First-principles data

| Formula | Space group | System | Functional | Density of states within about 0.2 eV of the Fermi energy [states/eV per atom] | Mean Fermi velocity ⟨vF⟩ [10⁵ m/s] | Strain-induced change in total energy [meV per atom] |
|---|---|---|---|---|---|---|
| CuAgO₂ | C2/m, no. 12 | biaxial ε∥ = -1%, (001) plane | DFT-PBE | 0.305 | 1.933 | 1.280 |